| Compound | Space group | System | Theory | Remark | Result |
|---|---|---|---|---|---|
| triclinic BiSb₂GaTe₆ | P1, triclinic | selenium-for-tellurium substitution (site 2 of 6), 1 of 18 replaced | DFT-LDA | doubtful: the cells may differ in a second way, such as a distortion that only some of them made, so their differences needn't come from the stated change | DOS near EF (about ±0.4 eV) 0.198 states/eV per atom |
| rhombohedral Ca₄PdAu₂Ag | R-3m, rhombohedral | neutral missing gold atom, 32-atom host supercell | HSE06 hybrid DFT | - | DOS near EF (about ±0.4 eV) 0.470 states/eV per atom |
| CaCuSb | P63/mmc | Sr substituting for Ca, 1 in 8 | HISS | - | DOS near EF (about ±0.4 eV) 0.032 states/eV per atom |
| orthorhombic LaYPt₂ | Amm2, orthorhombic | calcium-for-lanthanum substitution, 1 of 6 replaced | r2SCAN+D3(BJ)-ATM | - | DOS near EF (about ±0.4 eV) 0.623 states/eV per atom |
| MgZr4Cu | P4/mmm | neutral Zr-on-Cu antisite, 24-atom cell | DFT-LDA | - | DOS near EF (about ±0.4 eV) 1.049 states/eV per atom |
| hexagonal PdCoGe | P-62m, hexagonal | - | DFT (PBEsol) | not the ground state | DOS near EF (about ±0.4 eV) 1.083 states/eV per atom; spin polarization P close to the Fermi level -56.88 %; highest spin magnetic moment among all atomic sites 1.006 μ_B |
| monoclinic Pt₂NiCu₂Al₇ | Cm, monoclinic | gold-for-copper substitution (next to 8 Al), doped with 25% gold | rMS-RPBEl | - | DOS near EF (about ±0.4 eV) 0.407 states/eV per atom |
| güggenite (MgCu₂O₃) | - | carbon-for-oxygen substitution (5-fold site), doped with 8.33% carbon | optB86b-vdW | - | DOS near EF (about ±0.4 eV) 0.309 states/eV per atom |
| alpha-MoB₂ | P6/mmm, hexagonal | neutral missing boron atom, 24-atom host supercell | DFT (PBEsol) | doubtful: the average over energy may be far from the value at the Fermi level itself, and can even change the other way | DOS near EF (about ±0.4 eV) 0.447 states/eV per atom |
| UPdIn | P31m | neutral In-on-Pd antisite (next to 6 In and 3 U), 27-atom cell | DFT (PBEsol) | - | DOS near EF (about ±0.4 eV) 2.240 states/eV per atom; spin polarization P close to the Fermi level 75.77 %; net spin magnetic moment per cell 22.08 μ_B; highest spin magnetic moment among all atomic sites 2.179 μ_B |
| L21 FeCo₂Ge | - | - | rMS-RPBEl | doubtful: the average over energy may be far from the value at the Fermi level itself, and can even change the other way | DOS near EF (about ±0.4 eV) 0.596 states/eV per atom; spin polarization P close to the Fermi level -46.75 % |
| rhombohedral Hf₂GaC | R-3m, rhombohedral | neutral missing hafnium atom, 28-atom host supercell | DFT-LDA | - | DOS near EF (about ±0.4 eV) 0.436 states/eV per atom |
| cubic Cu₃AsSe₄ | P-43m, cubic | - | optPBE-vdW | - | DOS near EF (about ±0.4 eV) 0.477 states/eV per atom |
| monoclinic Au₄Cu₂Zn₃ | C2/m, monoclinic | - | r2SCAN+SOC | - | DOS near EF (about ±0.4 eV) 0.264 states/eV per atom |
| cubic MgTaRuCo | F-43m, cubic | - | HSE06 hybrid DFT | - | DOS near EF (about ±0.4 eV) 0.122 states/eV per atom |
| rhombohedral ScV₂AlO₆ | R3, rhombohedral | germanium-for-aluminum substitution, 1 of 4 replaced | HSE06 hybrid DFT | - | DOS near EF (about ±0.4 eV) 0.005 states/eV per atom; net spin magnetic moment per cell 17 μ_B; highest spin magnetic moment among all atomic sites 2.244 μ_B |
| YGaGe | P3m1 | neutral Ge vacancy, 24-atom cell | HSEsol | - | DOS near EF (about ±0.4 eV) 0.285 states/eV per atom |
| cubic Mg₃Gd | Fm-3m, cubic | calcium-for-gadolinium substitution, 1 of 8 replaced | r2SCAN meta-GGA | not the ground state; doubtful | DOS near EF (about ±0.4 eV) 0.440 states/eV per atom |
| monoclinic Mo₂Si₃C₅ | Cm, monoclinic | neutral missing silicon atom (site 1 of 2), 30-atom host supercell | optB88-vdW | - | DOS near EF (about ±0.4 eV) 0.398 states/eV per atom |
| orthorhombic TaRh₂ | Pnma, orthorhombic | - | r2SCAN+SOC | - | DOS near EF (about ±0.4 eV) 0.536 states/eV per atom |
| hexagonal ordered ScAs₀.₅Sb₀.₅ | P6₃/mmc, hexagonal | tellurium-for-antimony substitution, 1 of 8 replaced | HSE06 hybrid DFT | doubtful | DOS near EF (about ±0.4 eV) 0.214 states/eV per atom |
| orthorhombic YLu₂Sc₃Pd₆ | Immm, orthorhombic | - | optB88-vdW | - | DOS near EF (about ±0.4 eV) 0.681 states/eV per atom |
| rhombohedral Ga₁₃C₂ | R-3m, rhombohedral | - | r2SCAN+SOC | - | DOS near EF (about ±0.4 eV) 0.287 states/eV per atom |
| monoclinic Ti₅Co₆Ni | C2/m, monoclinic | neutral titanium-on-cobalt antisite defect (next to 5 Co, 1 Ni and 7 Ti), 24-atom host supercell | r2SCAN+rVV10 | - | DOS near EF (about ±0.4 eV) 0.657 states/eV per atom; spin polarization P close to the Fermi level 27.88 %; net spin magnetic moment per cell 7.766 μ_B; highest spin magnetic moment among all atomic sites 1.191 μ_B |
| tetragonal Mg₁₂PtIn₃ | P4/mmm, tetragonal | - | r2SCAN-L | - | DOS near EF (about ±0.4 eV) 0.417 states/eV per atom |
| triclinic YNiZn₁₁ | P-1, triclinic | neutral nickel-on-zinc antisite defect (next to 10 Zn), 26-atom host supercell | OFR2 | - | DOS near EF (about ±0.4 eV) 0.411 states/eV per atom |
| Ni8Sb | I4/mmm | neutral Ni vacancy (next to 11 Ni and 1 Sb), 27-atom cell | DFT-LDA | - | DOS near EF (about ±0.4 eV) 1.623 states/eV per atom; spin polarization P close to the Fermi level -17.46 %; net spin magnetic moment per cell 4.205 μ_B; highest spin magnetic moment among all atomic sites 0.350 μ_B |
| Ca3Ni4Si4 | I-43m | - | r2SCAN+rVV10 | - | DOS near EF (about ±0.4 eV) 0.502 states/eV per atom |
| rhombohedral Y₈CTe₃S₃ | R-3m, rhombohedral | neutral missing yttrium atom (3-fold site), 30-atom host supercell | r2SCAN meta-GGA | - | DOS near EF (about ±0.4 eV) 0.504 states/eV per atom |
| cubic TiTaNbIr | F-43m, cubic | neutral niobium-on-tantalum antisite defect, 32-atom host supercell | r2SCAN meta-GGA | - | DOS near EF (about ±0.4 eV) 0.787 states/eV per atom |
| monoclinic Co₂Hf₃Ge₄ | C2/m, monoclinic | gallium-for-germanium substitution (3-fold site), 1 of 16 replaced | HSE12 | doubtful: the cells may be in different spin or electronic states, so their differences needn't come from the stated change | DOS near EF (about ±0.4 eV) 0.260 states/eV per atom; net spin magnetic moment per cell 12.84 μ_B |
| hexagonal Hf₂W₁₀Mo₉C₂₁ | P-62m, hexagonal | widely separated impurity pair | HSEsol | - | DOS near EF (about ±0.4 eV) 0.242 states/eV per atom |